Pt2GaSi (P4/mmm)
functional: PET-OMat-S (machine-learned potential)
ΔH_f: -0.38 eV per atom

BaSrLaTaO6 (R3)
functional: LDA
ΔH_f: -3.48 eV per atom

BaSr3O3 (R3m)
functional: GGA-PBEsol
ΔH_f: -2.20 eV per atom

Cu3TaSe3Te (R3m)
functional: GGA-PBEsol
ΔH_f: -0.41 eV per atom

LiYSe2 (P3m1)
functional: HSE
remark: doubtful: it includes the strain energy of another functional's geometry
ΔH_f: -1.92 eV per atom

Nb3Si5As (C2)
functional: rev-vdW-DF2
ΔH_f: -0.46 eV per atom

TiZrSeTe3 (P3m1)
functional: r2SCAN+rVV10
ΔH_f: -0.95 eV per atom

MgPtCuIn (F-43m)
functional: LDA
ΔH_f: -0.43 eV per atom